Computed values

[r2SCAN] AlGa2NP2 (I-4m2, No. 119), Hg(Al) center, 1 in 5: calculated largest Eg near the Fermi energy = 0.652 eV, calculated energy gap between occupied and unoccupied states = 0.000 eV
[HSE06] WSTe, neutral S vacancy in a sheet, 36-atom cell: calculated largest Eg near the Fermi energy = 1.385 eV, calculated energy gap between occupied and unoccupied states = 1.385 eV
[HSE06] 1T-tin disulfide, Se(Sn) center, 1 in 9: calculated largest Eg near the Fermi energy = 2.181 eV, calculated energy gap between occupied and unoccupied states = 2.181 eV [experiment: undoped SnS2 (berndtite, P-3m1): band gap 2.1 eV]
[HLE17] Mg6PSe5 (Cm, No. 8), close pair: calculated largest Eg near the Fermi energy = 2.210 eV, calculated energy gap between occupied and unoccupied states = 2.210 eV
[PBEsol] As2Ga5InP4 (C222, No. 21): calculated largest Eg near the Fermi energy = 0.952 eV, calculated energy gap between occupied and unoccupied states = 0.952 eV
[r2SCANh] In8As7Sb (P-4m2): calculated largest Eg near the Fermi energy = 0.450 eV, calculated energy gap between occupied and unoccupied states = 0.450 eV
[MS-PBEl] Mg2O7Zn5 (Imm2, No. 44), neutral Va(Zn) center (site 1 of 3), 28-atom cell: calculated largest Eg near the Fermi energy = 1.151 eV, calculated energy gap between occupied and unoccupied states = 0.000 eV
[r2SCAN] ordered Mg0.4Zn0.6S0.6Te0.4 (R3m, No. 160): calculated largest Eg near the Fermi energy = 1.124 eV, calculated energy gap between occupied and unoccupied states = 1.124 eV